DFT results

Within HSE06, a thin film exposing the (11-20) face of Sr2LaTe3 (approximately 9 Å thick, {110} in cubic notation) (remark: doubtful: this k-mesh is coarse for a metal) is found to have a work function of 2.7 eV.

Within r2SCAN, the V3Mo (001) surface (Cmcm) (4.3-Å-thick slab) is found to have a work function of 4.7 eV.

Within HSE06, the MgPt5Al2 (100) surface (I4/mmm) (4.0-Å-thick slab) (remark: doubtful) is found to have a work function of 4.6 eV.

Within HSE12s, the (100) surface of TiNi2Cu (Pmmn) (4.2 Å film) is found to have a work function of 4.4 eV.